Crystal & Symmetry & Functional & Reuss-averaged bulk modulus B$_{R}$ at room temperature (ML potential) [GPa] \\
\hline
Sr$_{2}$PI & R-3m & PET-OMAD, Reuss's bound at 300 K (on a structure that the potential relaxed and DFT didn't) & 26 \\